Computed values

When an isolated Co adatom at the B-type step (triangular microfacet) on Cu(111) is calculated with DFT-PBEsol (remark: the same calculation in r2SCAN+rVV10 missed its lab check on barriers), the hopping activation energy on the upper side of the step, on the terrace is 0.056 eV, the barrier to adatom hopping along the ascending step edge, on the lower terrace side is 0.353 eV, the interlayer hopping barrier E$_{a}$, upper step edge → lower terrace is 0.691 eV, the additional step-edge barrier for hopping down, taken as descent saddle energy minus terrace saddle energy is 0.619 eV, the interlayer diffusion barrier by the exchange (push-out) mechanism, from the upper step edge is 0.094 eV and the additional step-edge barrier for exchange descent, taken as descent saddle energy minus terrace saddle energy is 0.022 eV.